{"formula": "Si-Si bond breaking in SiH(OH)-Si by H2O with H3PO4 assistance, edge site, ten-atom Si cage with H termination, (100)-face cluster model, aqueous", "case": "explicit solvation by 3 further H2O, 1 mol dm⁻³ etchant, by an associative mechanism", "xc": "ωB97M-V/SMD//B3LYP-D4", "remark": "this method missed its lab check", "gas-phase electronic contribution to the activation free energy at 25 °C [kJ/mol]": 43.7, "contribution of implicit solvation to the free energy of activation at 25 °C [kJ/mol]": -13.3, "zero-point component ΔE_ZPE of the Gibbs activation energy at 25 °C [kJ/mol]": 3.7, "ΔH_therm contribution to ΔG‡(25 °C) [kJ/mol]": -2.7, "-TΔS term in the Gibbs free energy barrier at 25 °C [kJ/mol]": 62.1}
{"formula": "Si–H bond cleavage by water, assisted by aqueous H3PO4, in Si(SiH3)F2-H (a cluster model of Si)", "case": "explicit solvation by 3 further H2O, 1 mol dm⁻³ etchant, by an associative mechanism", "xc": "ωB97M-V/SMD//B3LYP-D4", "remark": "this method missed its lab check", "gas-phase electronic contribution to the activation free energy at 25 °C [kJ/mol]": -3.0, "contribution of implicit solvation to the free energy of activation at 25 °C [kJ/mol]": 33.8, "zero-point component ΔE_ZPE of the Gibbs activation energy at 25 °C [kJ/mol]": -9.6, "ΔH_therm contribution to ΔG‡(25 °C) [kJ/mol]": -1.2, "-TΔS term in the Gibbs free energy barrier at 25 °C [kJ/mol]": 51.9}
{"formula": "the aqueous cleavage of the Ge-O bond of Ge(OH)-OGeOH (a cluster model of GeO) by water", "case": "3 further explicit waters, in pure water, associative path", "xc": "ωB97M-V/SMD//B3LYP-D4", "remark": "this method missed its lab check", "gas-phase electronic contribution to the activation free energy at 25 °C [kJ/mol]": 55.0, "contribution of implicit solvation to the free energy of activation at 25 °C [kJ/mol]": -18.8, "zero-point component ΔE_ZPE of the Gibbs activation energy at 25 °C [kJ/mol]": -7.5, "ΔH_therm contribution to ΔG‡(25 °C) [kJ/mol]": -5.7, "-TΔS term in the Gibbs free energy barrier at 25 °C [kJ/mol]": 13.2}
{"formula": "aqueous-phase oxidation of In(OH)2(H2O)-PH2 (a model cluster for InP) with Br2 at the In-P bond", "case": "3 extra explicit H2O, [etchant] = 1 M, multistep oxidation pathway", "xc": "ωB97M-V/SMD//B3LYP-D4", "remark": "this method missed its lab check; rough, as its top isn't a saddle; the metal has fewer neighbors than in many solids, so may react far more easily than its film; the metal may hold too few waters; ωB97M-V's barriers on metals are below measured ones", "gas-phase electronic contribution to the activation free energy at 25 °C [kJ/mol]": -163.1, "contribution of implicit solvation to the free energy of activation at 25 °C [kJ/mol]": 100.9, "zero-point component ΔE_ZPE of the Gibbs activation energy at 25 °C [kJ/mol]": 9.9, "ΔH_therm contribution to ΔG‡(25 °C) [kJ/mol]": -5.1, "-TΔS term in the Gibbs free energy barrier at 25 °C [kJ/mol]": 67.5}
{"formula": "acid hydrolysis of the Hf–O bond in the HfO2 cluster model Hf(OH)3-OHf(OH)3 by aqueous H3O⁺", "case": "with 4 extra water molecules treated explicitly, 1 mol L⁻¹ etchant, via hydrolysis", "xc": "ωB97M-V/SMD//B3LYP-D4", "remark": "this method missed its lab check; the metal has fewer neighbors than in many solids, so may react far more easily than its film; the metal may hold too few waters; ωB97M-V's barriers on metals are below measured ones; forms with a further bridge, which can be much lower, were left out", "gas-phase electronic contribution to the activation free energy at 25 °C [kJ/mol]": 76.9, "contribution of implicit solvation to the free energy of activation at 25 °C [kJ/mol]": -14.2, "zero-point component ΔE_ZPE of the Gibbs activation energy at 25 °C [kJ/mol]": -3.5, "ΔH_therm contribution to ΔG‡(25 °C) [kJ/mol]": -1.8, "-TΔS term in the Gibbs free energy barrier at 25 °C [kJ/mol]": 2.9}
{"formula": "SiO2 cluster model Si(OH)2O(SiH2O)3 (ring), Si-O bond of Si(OH)2-O, aqueous hydrolysis helped by NH3", "case": "explicit solvation by 3 further H2O, 1 mol dm⁻³ etchant, by an associative mechanism", "xc": "ωB97M-V/SMD//B3LYP-D4", "remark": "this method missed its lab check", "gas-phase electronic contribution to the activation free energy at 25 °C [kJ/mol]": -12.9, "contribution of implicit solvation to the free energy of activation at 25 °C [kJ/mol]": -4.5, "zero-point component ΔE_ZPE of the Gibbs activation energy at 25 °C [kJ/mol]": 16.7, "ΔH_therm contribution to ΔG‡(25 °C) [kJ/mol]": -4.3, "-TΔS term in the Gibbs free energy barrier at 25 °C [kJ/mol]": 67.5}
{"formula": "aqueous cleavage of the Ga-O bond of Ga(OH)2(H2O)-OSn(OH)3 (a cluster model of an oxide of In, Ga, Zn or Sn, such as IGZO or ITO) by HF with H3O⁺", "case": "extra explicit H2O: 3, etchant: 1 mol/L, preassociated, pathway: metal binds incoming ligand first", "xc": "ωB97M-V/SMD//B3LYP-D4", "remark": "this method missed its lab check; the metal has fewer neighbors than in many solids, so may react far more easily than its film; the metal may hold too few waters; ωB97M-V's barriers on metals are below measured ones; forms with a further bridge, which can be much lower, were left out", "gas-phase electronic contribution to the activation free energy at 25 °C [kJ/mol]": 42.9, "contribution of implicit solvation to the free energy of activation at 25 °C [kJ/mol]": 12.3, "zero-point component ΔE_ZPE of the Gibbs activation energy at 25 °C [kJ/mol]": -2.5, "ΔH_therm contribution to ΔG‡(25 °C) [kJ/mol]": -2.8, "-TΔS term in the Gibbs free energy barrier at 25 °C [kJ/mol]": 4.3}
{"formula": "acid hydrolysis of the Si–N bond in the silicon nitride cluster model Si(NHSiH3)2(NH2)-NHSiH3 by H3O⁺ in aqueous solution", "case": "explicit solvation by 3 further H2O, 1 mol dm⁻³ etchant, by an associative mechanism", "xc": "ωB97M-V/SMD//B3LYP-D4", "remark": "this method missed its lab check; ωB97M-V's Si-N barriers are far below those from measured etch rates", "gas-phase electronic contribution to the activation free energy at 25 °C [kJ/mol]": 59.4, "contribution of implicit solvation to the free energy of activation at 25 °C [kJ/mol]": -50.0, "zero-point component ΔE_ZPE of the Gibbs activation energy at 25 °C [kJ/mol]": 10.6, "ΔH_therm contribution to ΔG‡(25 °C) [kJ/mol]": -8.5, "-TΔS term in the Gibbs free energy barrier at 25 °C [kJ/mol]": 21.2}
{"formula": "In–O bond-breaking reaction between the In silicate model cluster [In(OH)3-OSi(OH)3]⁻ and HF2⁻ in aqueous medium", "case": "3 additional explicit water molecules, 1 M etchant, pathway in which the metal first binds the incoming group", "xc": "ωB97M-V/SMD//B3LYP-D4", "remark": "this method missed its lab check; continuum solvation is poor at so high a charge; the metal has fewer neighbors than in many solids, so may react far more easily than its film; the metal may hold too few waters; ωB97M-V's barriers on metals are below measured ones; forms with a further bridge, which can be much lower, were left out", "gas-phase electronic contribution to the activation free energy at 25 °C [kJ/mol]": 8.7, "contribution of implicit solvation to the free energy of activation at 25 °C [kJ/mol]": 35.2, "zero-point component ΔE_ZPE of the Gibbs activation energy at 25 °C [kJ/mol]": -20.4, "ΔH_therm contribution to ΔG‡(25 °C) [kJ/mol]": -1.9, "-TΔS term in the Gibbs free energy barrier at 25 °C [kJ/mol]": 3.1}
{"formula": "the aqueous cleavage of the Ga-P bond of Ga(OH)2(H2O)-PH2 (a cluster model of GaP) by H3PO4", "case": "2 further explicit waters, etchant at 1 mol/L, a path on which the metal first binds the new group", "xc": "ωB97M-V/SMD//B3LYP-D4", "remark": "this method missed its lab check; the metal has fewer neighbors than in many solids, so may react far more easily than its film; the metal may hold too few waters; ωB97M-V's barriers on metals are below measured ones", "gas-phase electronic contribution to the activation free energy at 25 °C [kJ/mol]": 98.6, "contribution of implicit solvation to the free energy of activation at 25 °C [kJ/mol]": -20.3, "zero-point component ΔE_ZPE of the Gibbs activation energy at 25 °C [kJ/mol]": -13.7, "ΔH_therm contribution to ΔG‡(25 °C) [kJ/mol]": -2.0, "-TΔS term in the Gibbs free energy barrier at 25 °C [kJ/mol]": 4.1}
{"formula": "F⁻-induced Sc–O bond scission in the Sc2O3 model cluster Sc(OH)F(H2O)-OSc(OH)2(H2O) in water", "case": "3 additional explicit water molecules, 1 M etchant, pathway in which the metal first binds the incoming group", "xc": "ωB97M-V/SMD//B3LYP-D4", "remark": "this method missed its lab check; the metal has fewer neighbors than in many solids, so may react far more easily than its film; the metal may hold too few waters; ωB97M-V's barriers on metals are below measured ones; forms with a further bridge, which can be much lower, were left out", "gas-phase electronic contribution to the activation free energy at 25 °C [kJ/mol]": 79.4, "contribution of implicit solvation to the free energy of activation at 25 °C [kJ/mol]": -29.5, "zero-point component ΔE_ZPE of the Gibbs activation energy at 25 °C [kJ/mol]": -6.6, "ΔH_therm contribution to ΔG‡(25 °C) [kJ/mol]": 1.0, "-TΔS term in the Gibbs free energy barrier at 25 °C [kJ/mol]": -2.9}
{"formula": "Ge–Si bond oxidation by aqueous H2O2/HF in the Ge(OH)3-SiH3 cluster model of SiGe", "case": "3 extra waters included explicitly, relative to the preassociated etchant at 1 M, multistep oxidation path", "xc": "ωB97M-V/SMD//B3LYP-D4", "remark": "this method missed its lab check; ωB97M-V's barriers for Ge and SiGe are far above those from measured etch rates", "gas-phase electronic contribution to the activation free energy at 25 °C [kJ/mol]": 86.2, "contribution of implicit solvation to the free energy of activation at 25 °C [kJ/mol]": 12.2, "zero-point component ΔE_ZPE of the Gibbs activation energy at 25 °C [kJ/mol]": -11.3, "ΔH_therm contribution to ΔG‡(25 °C) [kJ/mol]": 1.7, "-TΔS term in the Gibbs free energy barrier at 25 °C [kJ/mol]": -4.2}
{"formula": "aqueous cleavage of the Si-H bond of Si(CH3)3-H (a cluster model of hydrogen-rich SiC or SiCO) by F⁻", "case": "explicit solvation by 3 further H2O, 1 mol dm⁻³ etchant, by an associative mechanism", "xc": "ωB97M-V/SMD//B3LYP-D4", "remark": "this method missed its lab check", "gas-phase electronic contribution to the activation free energy at 25 °C [kJ/mol]": 10.0, "contribution of implicit solvation to the free energy of activation at 25 °C [kJ/mol]": 42.9, "zero-point component ΔE_ZPE of the Gibbs activation energy at 25 °C [kJ/mol]": -1.5, "ΔH_therm contribution to ΔG‡(25 °C) [kJ/mol]": -2.2, "-TΔS term in the Gibbs free energy barrier at 25 °C [kJ/mol]": 55.3}
{"formula": "aqueous-phase Si–N bond scission by F⁻/NH4⁺ in the SiN_x model cluster Si(NHSiH3)2(NH2)-NHSiH3", "case": "reactants plus 3 explicit H2O, preformed etchant complex conc. 1 M, associative mechanism", "xc": "ωB97M-V/SMD//B3LYP-D4", "remark": "this method missed its lab check; probably overstates the barrier, as another protonated group would leave first; ωB97M-V's Si-N barriers are far below those from measured etch rates", "gas-phase electronic contribution to the activation free energy at 25 °C [kJ/mol]": 100.6, "contribution of implicit solvation to the free energy of activation at 25 °C [kJ/mol]": -34.4, "zero-point component ΔE_ZPE of the Gibbs activation energy at 25 °C [kJ/mol]": -11.6, "ΔH_therm contribution to ΔG‡(25 °C) [kJ/mol]": -2.8, "-TΔS term in the Gibbs free energy barrier at 25 °C [kJ/mol]": 5.9}
{"formula": "aqueous oxidation of the Si-Ge bond of Si(OH)-Ge at a corner of a ten-atom cage cut from silicon and capped with H, as on a (111) face, with Si elsewhere (a cluster model of SiGe) by peracetic acid", "case": "3 extra explicit H2O, [etchant] = 1 M, multistep oxidation pathway", "xc": "ωB97M-V/SMD//B3LYP-D4", "remark": "this method missed its lab check; ωB97M-V's barriers for Ge and SiGe are far above those from measured etch rates", "gas-phase electronic contribution to the activation free energy at 25 °C [kJ/mol]": 17.1, "contribution of implicit solvation to the free energy of activation at 25 °C [kJ/mol]": 6.2, "zero-point component ΔE_ZPE of the Gibbs activation energy at 25 °C [kJ/mol]": 4.0, "ΔH_therm contribution to ΔG‡(25 °C) [kJ/mol]": -2.2, "-TΔS term in the Gibbs free energy barrier at 25 °C [kJ/mol]": 62.9}
{"formula": "the aqueous oxidation of the Ge-Si bond of GeH(SiH3)2-SiH3 (a cluster model of SiGe) by ClO⁻", "case": "3 further explicit waters, etchant at 1 mol/L, multistep oxidation", "xc": "ωB97M-V/SMD//B3LYP-D4", "remark": "this method missed its lab check; only the oxidant's O transfer was searched, and its Cl transfer may be much faster; ωB97M-V's barriers for Ge and SiGe are far above those from measured etch rates", "gas-phase electronic contribution to the activation free energy at 25 °C [kJ/mol]": -71.9, "contribution of implicit solvation to the free energy of activation at 25 °C [kJ/mol]": 54.6, "zero-point component ΔE_ZPE of the Gibbs activation energy at 25 °C [kJ/mol]": 10.3, "ΔH_therm contribution to ΔG‡(25 °C) [kJ/mol]": -2.1, "-TΔS term in the Gibbs free energy barrier at 25 °C [kJ/mol]": 60.6}
{"formula": "breaking of the Ge-Si bond in a cluster model of SiGe, GeH3-SiH3, on reaction with NH2O⁻ in the aqueous phase", "case": "adduct-free direct pathway, 1 M etchant, 3 added explicit waters", "xc": "ωB97M-V/SMD//B3LYP-D4", "remark": "this method missed its lab check; ωB97M-V's barriers for Ge and SiGe are far above those from measured etch rates", "gas-phase electronic contribution to the activation free energy at 25 °C [kJ/mol]": 61.4, "contribution of implicit solvation to the free energy of activation at 25 °C [kJ/mol]": 26.2, "zero-point component ΔE_ZPE of the Gibbs activation energy at 25 °C [kJ/mol]": -11.2, "ΔH_therm contribution to ΔG‡(25 °C) [kJ/mol]": 3.7, "-TΔS term in the Gibbs free energy barrier at 25 °C [kJ/mol]": 39.5}
{"formula": "the aqueous cleavage of the Si-Si bond of SiH(SiH3)2-SiH3 (a cluster model of silicon) by OH⁻", "case": "no further explicit waters, etchant at 1 mol/L, associative path", "xc": "ωB97M-V/SMD//B3LYP-D4", "remark": "this method missed its lab check; with so few waters the barrier may be far off", "gas-phase electronic contribution to the activation free energy at 25 °C [kJ/mol]": -128.5, "contribution of implicit solvation to the free energy of activation at 25 °C [kJ/mol]": 123.6, "zero-point component ΔE_ZPE of the Gibbs activation energy at 25 °C [kJ/mol]": 5.9, "ΔH_therm contribution to ΔG‡(25 °C) [kJ/mol]": -1.1, "-TΔS term in the Gibbs free energy barrier at 25 °C [kJ/mol]": 30.4}
{"formula": "reaction of H3PO4 with the scandium silicate model compound Sc(OH)2(H2O)-OSi(OH)3 to break the Sc–O bond under aqueous conditions", "case": "3 additional explicit water molecules, 1 M etchant, pathway in which the metal first binds the incoming group", "xc": "ωB97M-V/SMD//B3LYP-D4", "remark": "this method missed its lab check; the metal has fewer neighbors than in many solids, so may react far more easily than its film; the metal may hold too few waters; ωB97M-V's barriers on metals are below measured ones; forms with a further bridge, which can be much lower, were left out", "gas-phase electronic contribution to the activation free energy at 25 °C [kJ/mol]": -45.4, "contribution of implicit solvation to the free energy of activation at 25 °C [kJ/mol]": 95.4, "zero-point component ΔE_ZPE of the Gibbs activation energy at 25 °C [kJ/mol]": -0.6, "ΔH_therm contribution to ΔG‡(25 °C) [kJ/mol]": -3.4, "-TΔS term in the Gibbs free energy barrier at 25 °C [kJ/mol]": 6.5}
{"formula": "aqueous oxidation of the Ge-Ge bond of GeH3-GeH3 (a cluster model of germanium) by H2O2 with F⁻", "case": "extra explicit H2O: 3, etchant: 1 M and preassociated, oxidation: single-step", "xc": "ωB97M-V/SMD//B3LYP-D4", "remark": "this method missed its lab check; ωB97M-V's barriers for Ge and SiGe are far above those from measured etch rates", "gas-phase electronic contribution to the activation free energy at 25 °C [kJ/mol]": 69.3, "contribution of implicit solvation to the free energy of activation at 25 °C [kJ/mol]": 51.0, "zero-point component ΔE_ZPE of the Gibbs activation energy at 25 °C [kJ/mol]": -3.1, "ΔH_therm contribution to ΔG‡(25 °C) [kJ/mol]": 0.9, "-TΔS term in the Gibbs free energy barrier at 25 °C [kJ/mol]": 46.5}
{"formula": "Si–Si cleavage through H3PO4-assisted water attack on SiH2F-SiH3 (a molecular model of silicon) in aqueous solution", "case": "explicit solvation by 3 further H2O, 1 mol dm⁻³ etchant, by an associative mechanism", "xc": "ωB97M-V/SMD//B3LYP-D4", "remark": "this method missed its lab check; the vibrations don't confirm a saddle", "gas-phase electronic contribution to the activation free energy at 25 °C [kJ/mol]": 29.2, "contribution of implicit solvation to the free energy of activation at 25 °C [kJ/mol]": 24.7, "zero-point component ΔE_ZPE of the Gibbs activation energy at 25 °C [kJ/mol]": -1.6, "ΔH_therm contribution to ΔG‡(25 °C) [kJ/mol]": -0.4, "-TΔS term in the Gibbs free energy barrier at 25 °C [kJ/mol]": 51.7}
{"formula": "F⁻-induced Mo–O bond scission in the MoO3 model cluster MoO2(OH)-OMoO2OH in water", "case": "3 additional explicit water molecules, 1 M etchant, pathway in which the metal first binds the incoming group", "xc": "ωB97M-V/SMD//B3LYP-D4", "remark": "this method missed its lab check; the metal has fewer neighbors than in many solids, so may react far more easily than its film; the metal may hold too few waters; ωB97M-V's barriers on metals are below measured ones; forms with a further bridge, which can be much lower, were left out", "gas-phase electronic contribution to the activation free energy at 25 °C [kJ/mol]": 38.8, "contribution of implicit solvation to the free energy of activation at 25 °C [kJ/mol]": 15.3, "zero-point component ΔE_ZPE of the Gibbs activation energy at 25 °C [kJ/mol]": -16.9, "ΔH_therm contribution to ΔG‡(25 °C) [kJ/mol]": -1.2, "-TΔS term in the Gibbs free energy barrier at 25 °C [kJ/mol]": -0.4}
{"formula": "the aqueous cleavage of the Ti-O bond of Ti(OSiH3)2(OH)-OSiH3 (a cluster model of a silicate of Ti) by HF2⁻", "case": "3 further explicit waters, etchant at 1 mol/L, a path on which the metal first binds the new group", "xc": "ωB97M-V/SMD//B3LYP-D4", "remark": "this method missed its lab check; rough, as its top isn't a saddle; the metal has fewer neighbors than in many solids, so may react far more easily than its film; the metal may hold too few waters; ωB97M-V's barriers on metals are below measured ones; forms with a further bridge, which can be much lower, were left out", "gas-phase electronic contribution to the activation free energy at 25 °C [kJ/mol]": 60.6, "contribution of implicit solvation to the free energy of activation at 25 °C [kJ/mol]": -11.9, "zero-point component ΔE_ZPE of the Gibbs activation energy at 25 °C [kJ/mol]": -4.2, "ΔH_therm contribution to ΔG‡(25 °C) [kJ/mol]": -1.8, "-TΔS term in the Gibbs free energy barrier at 25 °C [kJ/mol]": 2.7}
{"formula": "the aqueous cleavage of the Si-As bond of SiF3-AsH2 (a cluster model of arsenic-doped silicon) by F⁻", "case": "3 further explicit waters, etchant at 1 mol/L, associative path", "xc": "ωB97M-V/SMD//B3LYP-D4", "remark": "this method missed its lab check", "gas-phase electronic contribution to the activation free energy at 25 °C [kJ/mol]": 82.6, "contribution of implicit solvation to the free energy of activation at 25 °C [kJ/mol]": -36.4, "zero-point component ΔE_ZPE of the Gibbs activation energy at 25 °C [kJ/mol]": -2.3, "ΔH_therm contribution to ΔG‡(25 °C) [kJ/mol]": -3.9, "-TΔS term in the Gibbs free energy barrier at 25 °C [kJ/mol]": 7.8}
{"formula": "aqueous cleavage of the Si-O bond of Si(OH)3-OB(OH)3⁻ (a cluster model of borosilicate glass) by H3PO4 with H3O⁺", "case": "reactants plus 3 explicit H2O, preformed etchant complex conc. 1 M, associative mechanism", "xc": "ωB97M-V/SMD//B3LYP-D4", "remark": "this method missed its lab check", "gas-phase electronic contribution to the activation free energy at 25 °C [kJ/mol]": 32.2, "contribution of implicit solvation to the free energy of activation at 25 °C [kJ/mol]": 23.2, "zero-point component ΔE_ZPE of the Gibbs activation energy at 25 °C [kJ/mol]": -4.8, "ΔH_therm contribution to ΔG‡(25 °C) [kJ/mol]": -4.5, "-TΔS term in the Gibbs free energy barrier at 25 °C [kJ/mol]": 10.2}
{"formula": "the aqueous cleavage of the Si-N bond of Si(NH2)3-N(SiH3)2 (a cluster model of silicon nitride) by water (helped by H2PO4⁻)", "case": "3 further explicit waters, etchant at 1 mol/L, associative path", "xc": "ωB97M-V/SMD//B3LYP-D4", "remark": "this method missed its lab check; another of the molecules may react from a side branch more easily; a lower path may exist; ωB97M-V's Si-N barriers are far below those from measured etch rates", "gas-phase electronic contribution to the activation free energy at 25 °C [kJ/mol]": 211.1, "contribution of implicit solvation to the free energy of activation at 25 °C [kJ/mol]": -223.7, "zero-point component ΔE_ZPE of the Gibbs activation energy at 25 °C [kJ/mol]": 11.2, "ΔH_therm contribution to ΔG‡(25 °C) [kJ/mol]": 0.9, "-TΔS term in the Gibbs free energy barrier at 25 °C [kJ/mol]": 51.3}
{"formula": "Si-Br bond scission by HF in the halogen-etched Si model cluster Si(SiH3)3-Br in water", "case": "explicit solvation by 4 further H2O, 1 mol dm⁻³ etchant, by an associative mechanism", "xc": "ωB97M-V/SMD//B3LYP-D4", "remark": "this method missed its lab check; rough, as its top isn't a saddle", "gas-phase electronic contribution to the activation free energy at 25 °C [kJ/mol]": -27.2, "contribution of implicit solvation to the free energy of activation at 25 °C [kJ/mol]": -2.8, "zero-point component ΔE_ZPE of the Gibbs activation energy at 25 °C [kJ/mol]": 8.2, "ΔH_therm contribution to ΔG‡(25 °C) [kJ/mol]": 2.9, "-TΔS term in the Gibbs free energy barrier at 25 °C [kJ/mol]": 48.6}
{"formula": "cleavage of the Si–Si bond in the Si cluster model Si(SiH3)(OH)2-SiH3 by aqueous F⁻", "case": "no further explicit waters, etchant at 1 mol/L, associative path", "xc": "ωB97M-V/SMD//B3LYP-D4", "remark": "this method missed its lab check; with so few waters the barrier may be far off", "gas-phase electronic contribution to the activation free energy at 25 °C [kJ/mol]": -39.6, "contribution of implicit solvation to the free energy of activation at 25 °C [kJ/mol]": 42.7, "zero-point component ΔE_ZPE of the Gibbs activation energy at 25 °C [kJ/mol]": 6.9, "ΔH_therm contribution to ΔG‡(25 °C) [kJ/mol]": -2.8, "-TΔS term in the Gibbs free energy barrier at 25 °C [kJ/mol]": 7.3}
{"formula": "acid-assisted Si–F hydrolysis of Si(OH)3-F in water (acid: H3O⁺)", "case": "explicit solvation by 4 further H2O, 1 mol dm⁻³ etchant, by an associative mechanism", "xc": "ωB97M-V/SMD//B3LYP-D4", "remark": "this method missed its lab check; probably too high, as the hydronium must stay beside the bond", "gas-phase electronic contribution to the activation free energy at 25 °C [kJ/mol]": 38.1, "contribution of implicit solvation to the free energy of activation at 25 °C [kJ/mol]": -14.4, "zero-point component ΔE_ZPE of the Gibbs activation energy at 25 °C [kJ/mol]": 9.0, "ΔH_therm contribution to ΔG‡(25 °C) [kJ/mol]": -6.3, "-TΔS term in the Gibbs free energy barrier at 25 °C [kJ/mol]": 63.7}
{"formula": "breaking of the germanium-oxygen (Ge-O) bond of the GeO2 model cluster Ge(OH)3-OGe(OH)3 by ethanedioic acid in water", "case": "explicit solvation by 3 further H2O, 1 mol dm⁻³ etchant, by an associative mechanism", "xc": "ωB97M-V/SMD//B3LYP-D4", "remark": "this method missed its lab check", "gas-phase electronic contribution to the activation free energy at 25 °C [kJ/mol]": -21.2, "contribution of implicit solvation to the free energy of activation at 25 °C [kJ/mol]": -10.2, "zero-point component ΔE_ZPE of the Gibbs activation energy at 25 °C [kJ/mol]": 17.1, "ΔH_therm contribution to ΔG‡(25 °C) [kJ/mol]": -8.0, "-TΔS term in the Gibbs free energy barrier at 25 °C [kJ/mol]": 76.3}
{"formula": "the aqueous oxidation of the Ge-Ge bond of Ge(GeH3)(OH)F-GeH3 (a cluster model of germanium) by peracetic acid", "case": "3 further explicit waters, etchant at 1 mol/L, multistep oxidation", "xc": "ωB97M-V/SMD//B3LYP-D4", "remark": "this method missed its lab check; B3LYP-D4 and ωB97M-V disagree, so the saddle may be misplaced; probably too high, as this functional overestimates saddles with a long O-O bond; ωB97M-V's barriers for Ge and SiGe are far above those from measured etch rates", "gas-phase electronic contribution to the activation free energy at 25 °C [kJ/mol]": 30.2, "contribution of implicit solvation to the free energy of activation at 25 °C [kJ/mol]": 17.2, "zero-point component ΔE_ZPE of the Gibbs activation energy at 25 °C [kJ/mol]": 1.7, "ΔH_therm contribution to ΔG‡(25 °C) [kJ/mol]": -0.4, "-TΔS term in the Gibbs free energy barrier at 25 °C [kJ/mol]": 56.9}